Calculated properties

At the r2SCAN with HSE06 band edges level, HgZnS2 (No. 115) shows a p-type pinning energy E_pin(p) − E_VBM of -0.05 eV and an n-type doping limit (E_CBM − EF) of -0.22 eV.
According to r2SCAN with HSE06 band edges, Sc2S3 (scandium(III) sulfide) (No. 12) has a p-type pinning energy E_pin(p) − E_VBM of 0.68 eV and an n-type doping limit (E_CBM − EF) of -0.61 eV.
According to r2SCAN+rVV10 with HSE06 band edges, monoclinic arsenic triselenide (No. 14) has a p-type pinning energy E_pin(p) − E_VBM of -0.08 eV and an n-type doping limit (E_CBM − EF) of 0.23 eV.
According to r2SCAN with HSE06 band edges, alpha-lithium orthoborate (remark: only lower bounds) has a p-type pinning energy E_pin(p) − E_VBM of 1.10 eV and an n-type doping limit (E_CBM − EF) of 1.67 eV.